Calculated properties

1. polar Pca2_1 Hf0.5Zr0.5O2(001) slab between the N faces of two TiN(111) electrodes shorted together, 8 cation planes thick, ordered alloy, rock-salt TiN strained to fit the film, abrupt single-domain model, polarization counted from cubic fluorite, with 1/2 H added for each outermost cation at its top interface, at the bottom electrode: TASK on r2SCAN+rVV10 geometries (remark: the same calculation in r2SCAN+rVV10 missed its lab check; an electrode reconstructed; includes any change in the interface's bonding) change in the electron barrier on polarization switching (pointing away from the electrode minus toward it) -1.75 eV
2. MFM capacitor at 0 V (ferroelectric: tetragonal P4mm KNbO3 (001), both electrodes: Fe (001)), NbO2-terminated film of 17 cation planes, bcc Fe electrodes coherently strained to the film, sharp interfaces, monodomain: PBEsol with a finer k-mesh on r2SCAN+rVV10 geometries (remark: the same calculation in r2SCAN+rVV10 missed its lab check; sensitive to the k-mesh; carriers spilled into the film in r2SCAN+rVV10, so barriers and fields reflect a pinned band edge, not the interface; includes any change in the interface's bonding) change in the electron barrier on polarization switching (pointing away from the electrode minus toward it) 0.51 eV
3. a shorted capacitor of polar (Pca21) Hf0.5Zr0.5O2 (001) between Mo(110) electrodes, 8 cation planes thick, ordered alloy, bcc Mo strained to fit the film, abrupt single-domain model, polarization counted from cubic fluorite, with 1 O added for each outermost cation at its top interface, at the bottom electrode: PBEsol with a finer k-mesh on r2SCAN+rVV10 geometries (remark: the same calculation in r2SCAN+rVV10 missed its lab check; includes any change in the interface's bonding) change in the electron barrier on polarization switching (pointing away from the electrode minus toward it) 0.08 eV
4. orthorhombic (Pca2_1) Hf0.5Zr0.5O2(001) ferroelectric capacitor with W(110) electrodes at zero bias, 8 cation planes thick, ordered alloy, bcc W strained to fit the film, abrupt single-domain model, polarization counted from cubic fluorite, with Y in place of all the outermost cations and 1/2 O removed for each outermost cation at its top interface, at the bottom electrode: PBEsol on r2SCAN+rVV10 geometries (remark: the same calculation in r2SCAN+rVV10 missed its lab check; includes any change in the interface's bonding) change in the electron barrier on polarization switching (pointing away from the electrode minus toward it) -0.56 eV
5. polar Pca2_1 ZrO2(001) slab between the Ti faces of two TiN(111) electrodes shorted together, 8 cation planes thick, rock-salt TiN strained to fit the film, abrupt single-domain model, polarization counted from cubic fluorite, with 1/2 O added and 1/2 H added for each outermost cation at its top interface, at the bottom electrode: TASK on r2SCAN+rVV10 geometries (remark: the same calculation in r2SCAN+rVV10 missed its lab check; a band edge is near the Fermi level in r2SCAN+rVV10, so carriers may spill into the film; electrons in the film probably pin an interface's barrier; includes any change in the interface's bonding) change in the electron barrier on polarization switching (pointing away from the electrode minus toward it) 0.92 eV
6. a shorted capacitor of polar (Pca21) Hf0.5Zr0.5O2 (111) between Pt(111) electrodes, 6 cation planes thick, ordered alloy, fcc Pt strained to fit the film, abrupt single-domain model, polarization counted from cubic fluorite, with 1/2 O removed for each outermost cation at its top interface, at the bottom electrode: LDA on r2SCAN+rVV10 geometries (remark: the same calculation in r2SCAN+rVV10 missed its lab check; an electrode reconstructed; includes any change in the interface's bonding) change in the electron barrier on polarization switching (pointing away from the electrode minus toward it) 0.06 eV
7. CoAl(001)/PbTiO3(001)/CoAl(001) capacitor (P4mm film, Co-terminated electrodes) under short-circuit boundary conditions, 16 cation planes thick, ending in TiO2 below and PbO above, CsCl-type CoAl strained to fit the film, abrupt single-domain model, at the bottom electrode: RPBE on r2SCAN+rVV10 geometries (remark: the same calculation in r2SCAN+rVV10 missed its lab check; carriers spilled into the film in r2SCAN+rVV10, so barriers and fields reflect a pinned band edge, not the interface; sensitive to spin; includes any change in the interface's bonding) change in the electron barrier on polarization switching (pointing away from the electrode minus toward it) 1.07 eV